First-principles data

[DFT (PBEsol)] TiTaSi4 [C2/m], -0.5% biaxial strain in the (001) plane: atomic volume = 14.2 Å3/atom